HISS run on a Si dangling bond (backed by three Si) near the interface of HfO2 on Si(001), 0.7 Å into the Si from interface 2, the lower (001) face of Si against HfO2, total charge 0, reaction: Si-H + NH3 → Si-NH2 + H2 (remark: one path at one site in one model; an end point may not be fully relaxed; the products have a lower arrangement; not checked against measurements) finished: final-state energy minus the summed energies of the separate neutral passivated site and gas-phase NH₃ molecule = -0.52 eV